DFT results

With r²SCAN, we obtain for orthorhombic Ti₄MgN₅(011) (Immm, #71) (top layer a half layer of Mg, then N) a work function of 3.6 eV.
With r²SCAN with HSE06 band edges, we obtain for Li on Sr's site in Sr2GaSbO6 (I4/m) (remark: further charges may be stable) a N_unpaired (q = +1) of 0.00, a N_unpaired (q = 0) of 1 and a N_unpaired (q = -1) of 0.00.
Calculations on Tb on Y's site in SrY2O4 (Fd-3m) (in the growth that favours it most) with r²SCAN with HSE06 band edges yield a midgap formation energy of 0.08 eV.
Calculations on Ti on Ta's site in Aurivillius-phase SrBi2Ta2O9 (Cmc21) (in the growth that favours it most) with r²SCAN with HSE06 band edges (remark: further charges may be stable) yield an E_f(q = +1, EF = E_VBM) of 0.36 eV and an E_f(q = -1, EF = E_VBM) of 2.19 eV.
With r²SCAN+rVV10 with HSE06 band edges, we obtain for interstitial P in BaMg2P2 (P-3m1) (in the growth that favours it most) (remark: further charges may be stable) an E_f(q = +3, EF = E_VBM) of 0.44 eV, an E_f(q = +2, EF = E_VBM) of 0.94 eV, an E_f(q = +1, EF = E_VBM) of 1.41 eV, an E_f(q = 0, EF = E_VBM) of 2.59 eV, an E_f(q = -1, EF = E_VBM) of 3.62 eV and an E_f(q = -2, EF = E_VBM) of 6.17 eV.
With r²SCAN+rVV10, we obtain for monoclinic K₃BAs₂(001) (C2/c, #15) (top layer K, then As, from the bulk band edges) an EA of 0.6 eV.
Calculations on an O atom occupying a P lattice site in cubic ordered In₀.₇₅Al₀.₂₅P (P-43m, #215) (optimal growth conditions for forming the defect) with r²SCAN with HSE06 band edges yield an E_f(q = +1, EF = E_VBM) of 2.02 eV, an E_f(q = -1, EF = E_VBM) of 4.51 eV and an E_f(q = -2, EF = E_VBM) of 7.00 eV.
Calculations on orthorhombic Sn₂CaO₄(110) (Imma, #74) (top layer a half layer of Sn, then O) with r²SCAN yield a bulk CBM minus lowest unoccupied surface-state energy of 0.35 eV and an isotropic surface stress f (tensile positive) of 0.8 N/m.
With r²SCAN+rVV10 with HSE06 band edges, we obtain for a missing La atom in rhombohedral LaSrAsSe (R3m, #160) a (3+/2+) triple donor level above the valence band of 0.15 eV, a (3+/2+) triple donor level below the conduction band of 1.22 eV, a (2+/+) double donor level above the valence band of 0.60 eV, a (2+/+) double donor level below the conduction band of 0.77 eV, a (+/3−) transition level above the valence band of 0.85 eV and a (+/3−) transition level below the conduction band of 0.51 eV.
Calculations on F on O's site in RbH2PO3 (P21/c) (site 4e at 0.45 0.51 0.85) with DD-RSH-CAM (remark: further charges may be stable) yield a (+/−) transition level above the valence band of 7.21 eV and a (+/−) transition level below the conduction band of 3.99 eV.
Calculations on tetragonal Fe₂Zn₂OTe₃(001) (P-4m2, #115) (top layer a half layer of Te, then Fe, Te and Fe, from the bulk band edges) with HSE06 yield an EA of 5.0 eV.
With r²SCAN, we obtain for the (110) surface of Ti3Si (P42/n) (ending in 2 Ti over Si) a work function of 3.7 eV.